* MgPd(110) on a B6O(10-11) substrate: r²SCAN+rVV10 (remark: this method failed a lab check: work of separation) ideal work of separation 3.37 J/m²
* HfTe3(001) on a Sc2O3(110) substrate: r²SCAN+rVV10 minimum interfacial distance 3.19 Å, interface dipole Δ -0.0692 eV
* SrSnO3/PbZrO3 on SrSnO3(001): a dielectric-dependent hybrid+SOC (remark: this method failed a lab check: barrier for electrons) electron barrier from SrSnO3 into PbZrO3 0.545 eV
* LaTe(100) on an YScO3(100) substrate: r²SCAN+rVV10 (remark: this method failed a lab check: work of separation) ideal work of separation 0.944 J/m²
* Cu(111)/Li3As(0001): r²SCAN+rVV10 with HSE06 band edges (remark: this method failed a lab check: a barrier's change between two metals on one substrate) electron injection barrier -0.00996 eV, hole injection barrier 1.09 eV
* Pt(100) on a CsHgF3(100) substrate: r²SCAN+rVV10 (remark: this method failed a lab check: work of separation) ideal work of separation 1.46 J/m²
* V(110) on SrO(001) (rock salt structure): r²SCAN+rVV10 with HSE06 band edges electron injection barrier 0.771 eV
* Zr3GeO8(001) on a ferroelectric orthorhombic HfO2(100) substrate: r²SCAN+rVV10 ideal work of separation 3.42 J/m², minimum interfacial distance 2.14 Å, interface dipole Δ -0.196 eV
* Sb(0001) on Ca-ended CaTiO3(010) (orthorhombic perovskite structure): r²SCAN+rVV10 equilibrium interfacial distance d0 3.20 Å
* GaSb(110) on a Ta3N5(001) substrate: r²SCAN+rVV10 ideal work of separation 0.679 J/m², minimum interfacial distance 1.96 Å, interface dipole Δ 0.376 eV
* AlGaAs2(001) [zincblende (100)] on an YCuS2(100) substrate: r²SCAN+rVV10 ideal work of separation 0.626 J/m², minimum interfacial distance 2.48 Å, interface dipole Δ 0.171 eV
* La8Co (Fm-3m): r2SCAN meta-GGA calculated band gap 0.0 eV